Simulation summary

Q: What does r2SCAN on HSE06 geometries give for a pair made of a magnesium dopant on a silicon site and an aluminum dopant on a silicon site in 4H-SiC (P6$_3$mc, no. 186) (4H polytype, charge 0, spin 3/2, on the hexagonal site of Si and the quasi-cubic site of Si, about Cs symmetry, nucleus: Si with 4 C at 1.86 to 1.89 Å, 3.69 Å from the atom with the most spin, mean of 2 alike) (remark: the isotropic part lacks core polarization)?
A: The A$_{iso}$(²⁹Si) is 8.03 MHz and the ²⁹Si dipolar hyperfine coupling T (A∥ = a$_{iso}$ + 2T) is -0.48 MHz.

Task: estimate the HSE06 result for N on Si's site next to Se on Si's site in diamond cubic Si (Fd-3m) (charge 0, spin 1/2, about C3v symmetry, nucleus: Si with 4 Si at 2.36 Å, 4.45 Å from the atom with the most spin, mean of 3 alike) (remark: the cell is far too small for this state; sensitive to the k-mesh; the isotropic part lacks core polarization).
Answer: A$_{iso}$(²⁹Si) -14.8 MHz and ²⁹Si dipolar hyperfine coupling T (A∥ = a$_{iso}$ + 2T) 0.06 MHz